First-principles data

With r2SCAN, we obtain for Cu$_{5}$AgAu$_{6}$ (space group Immm, No. 71) a Cu-3d N(E$_{F}$) per eV per Cu atom of 0.10, an Ag-4d N(E$_{F}$) per eV per Ag atom of 0.046 and an Au-5d N(E$_{F}$) per eV per Au atom of 0.094. Calculations on Y2MgPt4Ga3 (space group P-4m2) with r2SCAN yield an Y-4d N(E$_{F}$) per eV per Y atom of 0.64, a Pt-5d N(E$_{F}$) per eV per Pt atom of 0.19, a Ga-4s N(E$_{F}$) per eV per Ga atom of 0.048 and a Ga-4p N(E$_{F}$) per eV per Ga atom of 0.40. With r2SCAN, we obtain for CaYMg6 (space group Amm2) a Ca-3d N(E$_{F}$) per eV per Ca atom of 1.03 and an Y-4d N(E$_{F}$) per eV per Y atom of 1.90. Calculations on ScMg$_{2}$Zr$_{4}$ (space group Cmmm, No. 65) with r2SCAN yield a Sc-3d N(E$_{F}$) per eV per Sc atom of 1.15 and a Zr-4d N(E$_{F}$) per eV per Zr atom of 0.82.